## NbWS2Se2, nanosheet, +1.5% biaxial strain in its plane
CHGNet 0.3.0 (machine-learned potential) results
strain-induced change in total energy: 3.454 meV atom⁻¹
average in-plane stress (tensile positive): 1.133 N/m

## Ta3MoSi4 in Pm
PET-OMat-S (machine-learned potential) results
lowest q = 0 optical phonon frequency ν_opt (minus sign if imaginary): 104.8 cm^-1

## hexagonal Laves phase Mn2Co3Ge in P63/mmc
DFT (PBE) results
cell parameter a: 4.788 Å
lattice parameter c: 7.655 Å
experiment: a = 4.803, c = 7.739 Å (λ1, MgZn2 type)

## bismuth iron oxide (BiFeO3) in P4mm, -0.8% biaxial strain in the (001) plane
mBJ results
remark: doubtful
hole effective mass (harmonic mean over directions): 3.039 m_0

## SnGeSi2O8 in Pm, +2% biaxial strain in the (001) plane, other dimensions held
HSE06@PBE results
theoretical minimum vertical band gap: 3.668 eV

## NiCuAl2 in P4/mmm
r2SCAN meta-GGA results
remark: without LO-TO splitting
top zone-centre optical mode: 362 cm^-1

## CoNiF4 in Cmmm
DFT (PBE) results
longest Ni bond length in the first coordination shell: 2.047 Å

## orthorhombic perovskite strontium zirconium oxide in Pnma
HSE06@PBE results
theoretical electronic band gap: 5.65 eV

## rock-salt titanium(III) nitride in Fm-3m, -1.5% biaxial strain in the (001) plane
DFT-LDA results
remark: without LO-TO splitting
top zone-centre optical mode: 601 cm^-1

## wurtzite ZnO in P63mc, +0.8% uniaxial strain along [1-100]
DFT (PBE) results
cell parameter a: 3.296 Å
lattice parameter c: 5.283 Å
mass density: 5.468 g/cm³
average nearest-neighbor distance ⟨dNN⟩: 2.000 Å
shortest bond length from Zn to its first coordination sphere: 2.000 Å
longest Zn bond length in the first coordination shell: 2.008 Å
experiment: unstrained ZnO (P63mc): a = 3.249 Å; unstrained ZnO (wurtzite, P63mc): density = 5.67 g/cm³ (300 K)

## WMoO6 in Cmm2, +1.5% uniaxial strain along [010], other dimensions held
DFT (PBE) results
average nearest-neighbor distance ⟨dNN⟩: 1.785 Å
shortest bond length from Mo to its first coordination sphere: 1.740 Å
longest Mo bond length in the first coordination shell: 1.792 Å

## In2GeSiO7 in Cm, -3% biaxial strain in the (001) plane, other dimensions held
HSE06@PBE results
theoretical electronic band gap: 4.42 eV

## ordered PbGe0.5Si0.5 in C2/m
r2SCAN meta-GGA results
mean atomic volume: 30.7 Å^3/atom

## Mg6CuO7 in R-3m
DFT (PBEsol) results
enthalpy of formation: -2.41 eV per atom

## PtNi7 in C2/m
PET-OMat-S (machine-learned potential) results
mean atomic volume: 11.5 Å^3/atom

## La3FeAl2O9 in P4/mmm, +2% uniaxial strain along [001]
PET-OMat-S (machine-learned potential) results
mean atomic volume: 11.3 Å^3/atom